Simulation summary

derived from G0W0 from HSE06 run on BaPtI6 (space group R-3) finished: G₀W₀ quasiparticle gap opening relative to HSE06 = 0.84 eV
derived from G0W0 from HSE06 run on Cd3BeTe4 (space group I-42m) finished: G₀W₀ quasiparticle gap opening relative to HSE06 = 0.44 eV
derived from G0W0 from HSE06 run on ZnInAsSe (space group R3m) finished: G₀W₀ quasiparticle gap opening relative to HSE06 = 0.36 eV
derived from G0W0 from HSE06 run on AgZn2GaS4 (space group I-42m) finished: G₀W₀ quasiparticle gap opening relative to HSE06 = 0.48 eV
derived from G0W0 from HSE06 run on CdBe2Se3 (space group Fdd2) finished: G₀W₀ quasiparticle gap opening relative to HSE06 = 0.63 eV
derived from G0W0 from HSE06 run on CaGa2SnN4 (space group I-42m) finished: G₀W₀ quasiparticle gap opening relative to HSE06 = 0.40 eV
derived from G0W0 from HSE06 run on PbPr2Ge2S8 (space group Cc) (remark: 4f levels left out) finished: G₀W₀ quasiparticle gap opening relative to HSE06 = 0.67 eV
derived from G0W0 from HSE06 run on chalcopyrite copper aluminum ditelluride finished: G₀W₀ quasiparticle gap opening relative to HSE06 = 0.19 eV
derived from G0W0 from HSE06 run on LaNb7O12 (space group P21/c) finished: G₀W₀ quasiparticle gap opening relative to HSE06 = -0.04 eV
derived from G0W0 from HSE06 run on Cd5OS4 (space group I-4m2) finished: G₀W₀ quasiparticle gap opening relative to HSE06 = 0.50 eV